Computed values

r²SCAN with semicore states predicts that a Zn atom (bonded to 4 O at 1.92 to 2.08 Å) in a-InGaZnO (In:Ga:Zn = 1:3:6) (quenched sample no. 5, free of defects) (remark: such values missed their lab check; a learned potential made the glass) has a C_Q(⁶⁷Zn) of 21.7 MHz.
HSE06 on r²SCAN geometries gives a Zn atom (bonded to 4 O; 3.68 Å from the defect) at interstitial H (charge -1; as H on metal; nearest metals Zn at 1.6 Å, Zn at 1.8 Å, Zn at 2.2 Å, Zn at 3.3 Å and Zn at 3.3 Å) in amorphous In-Zn oxide (In:Zn = 1:5) (remark: such values missed their lab check; a learned potential made the glass; usually not the lowest form at this charge; includes a lasting rearrangement of the glass) a C_Q(⁶⁷Zn) of 24.5 MHz.
LAK on r²SCAN geometries gives a Zn atom (bonded to 4 O; 2.92 Å from the defect) at an O vacancy holding two H (charge 0; as two H on metals; the missing O was bonded to 2 Ga and 1 Zn; nearest metals Ga at 1.8 Å, Zn at 2.0 Å, Zn at 3.0 Å, Zn at 3.1 Å and Ga at 3.2 Å) in amorphous Ga-Zn oxide (Ga:Zn = 1:1) (remark: such values missed their lab check; a learned potential made the glass; includes a lasting rearrangement of the glass) a C_Q(⁶⁷Zn) of -18.9 MHz.
r2SCAN gives a Zn atom (bonded to 4 O; 2.59 Å from the defect) at interstitial H (charge -1; as a hydroxyl; nearest metals Ga at 2.3 Å, Zn at 2.6 Å, In at 2.7 Å, Ga at 2.7 Å and Ga at 3.0 Å) in a-InGaZnO (In:Ga:Zn = 3:2:1) (remark: such values missed their lab check; a learned potential made the glass; it may ionize in a larger cell; metals trap two of the electrons, and in HSE06 such forms are almost never as stable as charge +1) a C_Q(⁶⁷Zn) of 26.1 MHz and a quadrupolar asymmetry parameter ηQ of 0.19.
r2SCAN gives a Zn atom (bonded to 4 O; 3.34 Å from the defect) at an O vacancy (charge +2; the missing O was bonded to 3 In; nearest metals In at 2.1 Å, In at 2.3 Å, In at 2.4 Å, In at 3.0 Å and In at 3.2 Å) in a-InGaZnO (In:Ga:Zn = 5:1:6) (remark: such values missed their lab check; a learned potential made the glass) a C_Q(⁶⁷Zn) of -27.2 MHz and a quadrupolar asymmetry parameter ηQ of 0.58.
r2SCAN predicts that a Zn atom (bonded to 4 O; 3.85 Å from the defect) at an O vacancy (charge 0; the missing O was bonded to 2 In and 1 Zn; nearest metals In at 2.0 Å, In at 2.1 Å, Zn at 2.6 Å, Zn at 2.8 Å and Zn at 3.4 Å) in amorphous In-Zn-O with In:Zn = 1:3 (remark: such values missed their lab check; a learned potential made the glass; it may ionize in a larger cell) has a C_Q(⁶⁷Zn) of -16.4 MHz and a quadrupolar asymmetry parameter ηQ of 0.45.
LAK on r²SCAN geometries predicts that a Zn atom (bonded to 4 O; 3.85 Å from the defect) at interstitial H (charge -1; as a hydroxyl; nearest metals Zn at 2.5 Å, In at 2.6 Å, In at 2.9 Å, In at 2.9 Å and In at 3.0 Å) in amorphous In-Zn-O with In:Zn = 5:1 (remark: such values missed their lab check; a learned potential made the glass; it may ionize in a larger cell; metals trap two of the electrons, and in HSE06 such forms are almost never as stable as charge +1; the sign means little, as η is near 1) has a C_Q(⁶⁷Zn) of -26.6 MHz.
LAK on r²SCAN geometries predicts that a Zn atom (bonded to 4 O at 1.93 to 2.12 Å) (the higher in coupling of 2 such) in amorphous Ga-Zn oxide (Ga:Zn = 1:5) (defect-free, quenched sample 5) (remark: such values missed their lab check; a learned potential made the glass) has a C_Q(⁶⁷Zn) of 28.2 MHz.
r2SCAN gives a Zn atom (bonded to 4 O; to 5 O without the defect; 3.13 Å from the defect) at an O vacancy with one H 3.0 Å away (charge -1; as H on metal; the missing O was bonded to 2 Ga and 2 Zn; the metals nearest to the vacant site are Ga at 1.1 Å, Ga at 1.7 Å, Zn at 2.5 Å, Ga at 3.2 Å and Zn at 3.4 Å) in amorphous Ga-Zn-O with Ga:Zn = 2:1 (remark: such values missed their lab check; a learned potential made the glass; metals trap two of the electrons; includes a lasting rearrangement of the glass) a C_Q(⁶⁷Zn) of -12.2 MHz and a quadrupolar asymmetry parameter ηQ of 0.69.
LAK on r²SCAN geometries gives a Zn atom (bonded to 4 O; 3.98 Å from the defect) at an O vacancy holding two H (charge +2; as one H on metal and a hydroxyl; the missing O was bonded to 2 In and 1 Zn; nearest metals Zn at 1.9 Å, In at 2.0 Å, In at 2.0 Å, In at 3.2 Å and Zn at 3.9 Å) in amorphous In-Zn-O with In:Zn = 1:2 (remark: such values missed their lab check; a learned potential made the glass) a C_Q(⁶⁷Zn) of -17.9 MHz.
LAK on r²SCAN geometries gives a Zn atom (bonded to 4 O at 1.86 to 2.08 Å) in a-InGaZnO (In:Ga:Zn = 1:3:2) (quenched sample no. 6, free of defects) (remark: such values missed their lab check; a learned potential made the glass) a C_Q(⁶⁷Zn) of -22.4 MHz.
LAK on r²SCAN geometries predicts that a Zn atom (bonded to 4 O at 1.89 to 2.12 Å) in amorphous Ga-Zn-O with Ga:Zn = 1:2 (quenched sample no. 7, free of defects) (remark: such values missed their lab check; a learned potential made the glass) has a C_Q(⁶⁷Zn) of 21.4 MHz.